When a sheet of AgCuS6 (C2/m) (1 layer) is calculated with HISS, the work function is 5.73 eV.
When AgAl2Ti (110) (P4mm) (10.5 Å thick film) is calculated with LDA, the work function is 4.27 eV.
We ran HSE06 on Ir2LaZr2 (100) (I4/mmm) (9.0 Å thick film) and found that its work function is 3.46 eV.
When AsAu3Mg4 (10-10) (R-3m) (6.7 Å thick film) is calculated with HSE06, the work function is 3.96 eV.